Computed values

When the (001) surface of Ca3Pd2As4 [C2/m] (16.1 Å film) is calculated with rMS-RPBEl (remark: doubtful: it includes the strain energy of another functional's geometry), the surface energy is 0.58 J/m².
When V₄Al₅ [No. 139] is calculated with rev-vdW-DF2, the density of states within about 0.2 eV of the Fermi level is 0.660 states/eV per atom.
We ran BEEF-vdW on Hf₂S(11-20) surface [No. 194] (film 8.4 angstroms in thickness) and found that its work function is 3.68 eV.
We ran HSE06 hybrid DFT on neutral interstitial Ba in Ba₆SSe₃Te₂ [No. 12] (36-atom supercell) and found that its calculated widest gap near the Fermi level is 2.348 eV and its calculated gap between filled and empty levels is 0.000 eV.
When a slab cut parallel to the (101) plane of MgTi₂Ir₂ (film thickness ~11 Å, plane indexed on the ordered lattice, Rh replacing the outermost Ir atoms) is calculated with HSE06 hybrid DFT, the work function is 3.66 eV.
We ran r²SCAN+rVV10 on ScNi₂P₂(100) surface [No. 139] (film 3.7 angstroms in thickness) and found that its work function is 4.28 eV.
When MoAl₅ [No. 167] is calculated with r²SCAN+rVV10, the density of states within about 0.4 eV of the Fermi level is 0.242 states/eV per atom.
When Mg substituting for Al (site 4 of 6) in GaAl3N3P [Cm] (1 in 18) is calculated with r2SCAN meta-GGA, the lattice constant a is 5.653 Å, the lattice constant b is 3.264 Å, the lattice constant c is 22.04 Å, the mean distance from the doped site to its 4 nearest neighbours is 2.102 Å and the change in volume per atom is 0.762 %.
We ran r2SCAN meta-GGA on YScAu₂Ga₂(11-20) surface [No. 164] (film 6.6 angstroms in thickness) and found that its mean distance to the nearest neighbour is 2.712 Å, its distance between the film's outermost nuclei is 4.899 Å and its shortest distance between two atoms is 2.569 Å.
We ran r2SCAN meta-GGA on ordered In₀.₁₂₅Ga₀.₈₇₅P₀.₆₂₅As₀.₃₇₅ [No. 8] and found that its lattice constant a is 25.92 Å, its lattice constant b is 3.948 Å and its lattice constant c is 6.850 Å.
We ran SCAN0 on a Sb dopant on a Te site in Li₂BaSiTe₄ [No. 121] (1 of 16 replaced) (remark: doubtful) and found that its calculated widest gap near the Fermi level is 1.587 eV.
When the (010) surface of Mg2Zn3SSe4 [Imm2] (8.1 Å film) is calculated with GAM, the ionization energy is 5.85 eV.
When a freestanding sheet of Pb₃CdSSe₃ [No. 44] (1 monolayer) is calculated with HSE06 hybrid DFT (remark: doubtful: it includes the strain energy of another functional's geometry), the formation energy is -0.53 eV per atom.
We ran MEAM (force field) on Co₄FeNi₃ [No. 187] and found that its bulk modulus is 216 GPa.
We ran GGA-PBEsol on KZnSb(11-20) surface [No. 194] (film 4.5 angstroms in thickness) and found that its surface energy is 0.46 J/m².
We ran DFT-LDA on a freestanding sheet of ordered In₀.₆₂₅Ga₀.₃₇₅Te₀.₂₅Se₀.₇₅ [No. 8] (2 layers thick) (remark: doubtful) and found that its electron affinity is 4.61 eV.
When a Pb dopant on a Ge site (next to 2 Ge, 4 Mo and 5 Ti) in Ti₄Mo₂Ge₅ [No. 15] (1 of 20 replaced) is calculated with HSE06 hybrid DFT, the substitution energy is 2.22 eV.
We ran BLYP on the (110) surface of PbClBr [Pnma] (7.8 Å film) (remark: doubtful: it includes the strain energy of another functional's geometry) and found that its surface energy is 0.02 J/m².
When neutral interstitial Hf in Hf₆C₅ [No. 166] (33-atom supercell) is calculated with GAM, the density of states within about 0.4 eV of the Fermi level is 0.425 states/eV per atom.
We ran MACE-MPA-0 (machine-learned potential) on Ti₂CuPtAl₄ [No. 123] and found that its energy of mixing from TiCuAl2 and TiPtAl2 in the P4/mmm structure is -31.90 meV/atom.
We ran r2SCAN meta-GGA on NbMoWSe₆ [No. 8] (remark: doubtful: it includes the strain energy of another functional's geometry) and found that its energy of mixing from NbMo2Se6 and NbW2Se6 in the Cm structure is -1.036 meV/atom.
When a neutral Te-site vacancy (site 6 of 6) in Cd₃HgZn₂Te₆ [No. 1] (36-atom host supercell, chemical potentials taken from the elemental phases) is calculated with r²SCAN+rVV10, the formation energy is 1.80 eV.
When VMoF6 [R-3] is calculated with PET-OMat-S (machine-learned potential), the shear modulus (Hill average) is 19.89 GPa, the Young's modulus (Hill average) is 40.67 GPa, the elastic constant C11 is 40.11 GPa, the elastic constant C12 is -19.06 GPa, the elastic constant C13 is 18.30 GPa and the elastic constant C33 is 60.91 GPa.
When CoCu6Al [P4/mmm] is calculated with r2SCAN meta-GGA, the density of states within about 0.4 eV of the Fermi level is 0.351 states/eV per atom and the largest spin moment on one atom is 1.884 μB.
When a Zn dopant on an Au site (site 1 of 3) in Ca₃Au₄ [No. 148] (1 of 16 replaced) is calculated with GGA-PBEsol, the density of states within about 0.4 eV of the Fermi level is 0.441 states/eV per atom.
When HfZrTaTe₆ [No. 8] is calculated with HSE06+D3(BJ), the volume is 27.3 Å³ per atom.
We ran HSE06 hybrid DFT on an In dopant on a Ge site in CaRh₆Ge₃Sb [No. 187] (1 of 9 replaced) and found that its density of states within about 0.4 eV of the Fermi level is 0.273 states/eV per atom.
We ran r2SCAN meta-GGA on the (010) surface of CaLa2Ni4Ga2 [C2/m] (4.1 Å film) and found that its calculated band gap is 0.00 eV.
When a Sb dopant on a Se site (site 2 of 2) in ordered PbS₀.₅Se₀.₅ [No. 47] (1 of 6 replaced) is calculated with HSE06 hybrid DFT, the substitution energy is 2.13 eV.
We ran GGA-PBEsol on a neutral Ni-on-Se antisite in NiSe₂V₂O₁₀ [No. 2] (30-atom host supercell, chemical potentials taken from the elemental phases) and found that its formation energy is 1.93 eV.
We ran r2SCAN meta-GGA on SrCa₃Zn [No. 8] and found that its shortest distance between two atoms is 3.038 Å.
When Co₃Pd₂Ni₃ [No. 160] is calculated with GGA-PBEsol, the formation energy is 0.08 eV per atom.